Computed values

When dissociative electron capture by gaseous (CH2SiH3)2 to give SiH3CHCH2SiH3 + H⁻ (parent molecule: 1,4-disilabutane) is calculated with ωB97M-V//ωB97X-D3(BJ) (remark: not checked against measurements), the minimum energy thermochemically required for the reaction at 0 K is 3.25 eV.
When SiH3I adspecies on the Si-terminated (011) surface of IrSi (cell axes b < a < c) is calculated with detailed balance with unit sticking on optB88-vdW//rev-vdW-DF2 (remark: the same calculation in rev-vdW-DF2 missed its lab check on binding energies; some starts fell apart, so it may be short-lived), the log10 k_des (s⁻¹) at 200 °C is 9.9, the log10 k_des (s⁻¹) at 300 °C is 10.8 and the log10 k_des (s⁻¹) at 400 °C is 11.5.
When Ti_Zr in baddeleyite (zirconium oxide) (charge +2, spin 1, about C1 symmetry, nucleus: Zr with 7 O at 2.02 to 2.33 Å, 2.33 Å from the atom with the most spin) is calculated with r2SCAN on HSE06 geometries (remark: hardly checked against measurements for such a metal; a lower, rearranged state exists; the isotropic part is numerically unsure by about 3 MHz; the isotropic part lacks core polarization; in a test radical the isotropic part was over 25% off the all-electron value), the ⁹¹Zr Fermi contact term A_iso is 8.10 MHz.
When the band of the skeletal bend at Si bonded to C, two O and Si (mixed with the skeletal bend at CH2 bonded to two C; the lower in wavenumber of 2 such; one mode per cell) at the reacting site after the step Si-H* + Si(nPr)(OMe)3 → Si-Si(nPr)(OMe)2* + MeOH on H-terminated Si(100)-(2×1) (one H per dimer atom) (1.2 nm² surface cell) is calculated with r2SCAN+rVV10 (remark: the product may have lower forms; less sure, as it couples to atoms that were held), the assigned motion's contribution to the vibrational band is 43 %.